First-principles data

Q: What does r2SCAN give for a neutral Li self-interstitial (Li_i) in GaTl2LiF6 (P-3m1, no. 164) (30-atom cell, from the pure elements)?
A: The defect formation enthalpy ΔHf is 0.40 eV.

Q: What does rVV10 give for V2Sn2S3Se5 (Cm)?
A: The average spacing between neighboring layers is 5.889 Å.

Q: What does PBEsol give for TiZrSiGeTe2 (Pmm2, no. 25)?
A: The compression modulus is 77 GPa.

Q: What does r2SCAN give for FeSnPb (Ima2)?
A: The average distance between Pb and its 15 nearest neighbours is 3.331 Å.

Q: What does LDA give for a two-dimensional (2D) nanosheet of CrHfS2Te2 (P2/m, no. 10) (1 layer) (remark: doubtful: it includes the strain energy of another functional's geometry)?
A: The formation energy is -0.67 eV/atom.

Q: What does AM05 give for a neutral vacant Cr site (Va_Cr) in CrAsSe (Pca21, no. 29) (24-atom cell, from the pure elements) (remark: doubtful: it includes the strain energy of another functional's geometry)?
A: The defect formation enthalpy ΔHf is 2.29 eV.

Task: estimate the rev-vdW-DF2 result for a neutral interstitial H atom (H_i) in Al3Au2RhZrHf2 (Amm2, no. 38) (36-atom cell).
Answer: DOS within ~0.4 eV of EF 0.493 states/eV per atom

Task: estimate the sX-LDA result for a two-dimensional (2D) nanosheet of Ge3AsP2 (C2/m, no. 12) (2 layers).
Answer: electron affinity 4.08 eV

Q: What does HSE06 give for Cr3WV2(100) surface (Cmmm, no. 65) (4.1 Å film)?
A: The DOS within ~0.2 eV of EF is 0.827 states/eV per atom.

Q: What does r2SCAN give for Mo3Ta2Ti(110) surface (P4/mmm, no. 123) (9.0 Å film)?
A: The surface energy is 2.59 J m⁻².

Task: estimate the r2SCAN result for Co substituting for Pd in PdAl (P213) (1 in 16).
Answer: unit-cell parameter a 4.847 Å, average nearest-neighbor distance at the 13-coordinate dopant site 2.731 Å and relative variation of the volume per atom -1.079 %

Q: What does PBEsol give for a Cd dopant on a Cu site (Cd_Cu) in 2H-AlCuO2 (P63/mmc, no. 194) (1 in 8)?
A: The net spin magnetization integrated over the cell is 0.938 Bohr magnetons and the maximum spin magnetic moment on a single atom is 0.171 Bohr magnetons.

Q: What does r²SCAN+rVV10 give for the (100) surface of CdHg2Zn2Se5 (Imm2) (6.2 Å film)?
A: The surface energy is 0.45 J m⁻².

Task: estimate the HISS result for a Zn dopant on a Cu site (Zn_Cu) in CuCa4 (P-421c, no. 114) (12.5% Zn).
Answer: DOS within ~0.4 eV of EF 0.750 states/eV per atom

Q: What does r²SCAN+SOC give for a neutral vacant Cu site (Va_Cu) (next to 6 Cu and 6 Pt) in Cu5Pt7 (Pmm2, no. 25) (36-atom cell)?
A: The DOS within ~0.4 eV of EF is 0.722 states/eV per atom.

Q: What does rev-vdW-DF2 give for SnTaZr2Se8 (Pm, no. 6) (remark: doubtful: it includes the strain energy of another functional's geometry)?
A: The formation energy is -0.92 eV/atom.

Q: What does LDA give for BaMgPdAl (R3m)?
A: The calculated band gap is 0.00 eV.

Q: What does PBEsol give for a neutral vacant In site (Va_In) (site 3 of 5) in GaIn5P6 (Cm, no. 8) (36-atom cell, from the pure elements) (remark: doubtful: it relaxed to a cell whose proportions differ from the given one's by over 8%)?
A: The defect formation enthalpy ΔHf is 4.22 eV.

Q: What does HSE06 give for Pt5Co (Amm2, no. 38)?
A: The maximum spin magnetic moment on a single atom is 2.496 Bohr magnetons.

Task: estimate the HSE06+D3(BJ) result for a Mg dopant on a Ta site (Mg_Ta) in 2H-TaS2 (P63/mmc, no. 194) (1 in 8) (remark: doubtful: the cells may differ in a second way, such as a distortion that only some of them made, so their differences needn't come from the stated change).
Answer: DOS within ~0.4 eV of EF 0.410 states/eV per atom

Task: estimate the r2SCAN result for PtCoIr2 (R3m, no. 160).
Answer: DOS within ~0.4 eV of EF 1.077 states/eV per atom, spin polarization P close to the Fermi level -17.47 % and maximum spin magnetic moment on a single atom 2.051 Bohr magnetons

Task: estimate the HSE06 result for TaTiO4 (P2/c, no. 13).
Answer: maximum spin magnetic moment on a single atom 0.764 Bohr magnetons

Task: estimate the PBEsol result for AlInBaTe4 (P4/nbm, no. 125).
Answer: wavenumber of the lowest-lying optical phonon at the Brillouin zone centre (negative if imaginary) 27.83 cm⁻¹

Task: estimate the EV93 result for the (010) surface of Au6Ag2In (C2/m) (8.3 Å film).
Answer: work function Φ 4.07 eV

Q: What does PBEsol give for NbRb2Cl6 (Fm-3m, no. 225)?
A: The average volume per atom is 27.4 A^3/atom.

Task: estimate the rev-vdW-DF2 result for a neutral interstitial O atom (O_i) in Mo2STe3 (P3m1, no. 156) (24-atom cell).
Answer: calculated ε(lowest unoccupied) − ε(highest occupied) 0.000 eV

Task: estimate the MACE-MPA-0 (machine-learned potential) result for HfSc2B6(10-10) surface (P6/mmm, no. 191) (4.7 Å film).
Answer: surface energy 2.64 J m⁻²

Task: estimate the r2SCAN result for In4Ni4CaNa (P-1, no. 2).
Answer: polycrystalline shear wave velocity 2.006 km/s and Debye temperature from elastic constants 247.2 K

Q: What does PET-OMAD-S (machine-learned potential) give for HgZn3Se2Te2 (Cm, no. 8)?
A: The formation energy is -0.42 eV/atom.

Task: estimate the r2SCAN result for CuCo2NbTi (Pmc21, no. 26).
Answer: DOS within ~0.4 eV of EF 0.777 states/eV per atom, isotropic shear modulus μ (Hill approximation) 68.14 GPa, modulus of elasticity (Hill average) 182.1 GPa, VRH Poisson's ratio 0.337, vL (polycrystal) 5.891 km/s and polycrystalline shear wave velocity 2.924 km/s

Task: estimate the PBEsol result for ZnAgPS2O2 (C2, no. 5).
Answer: conduction-band effective mass 0.31 m_0

Q: What does PBEsol give for a neutral Te-on-Sn antisite in SnGeSeTe (Pm) (32-atom cell)?
A: The average outward displacement of the defect's nearest neighbors is 0.052 Å and the displacement d_max of the most displaced host atom is 0.171 Å.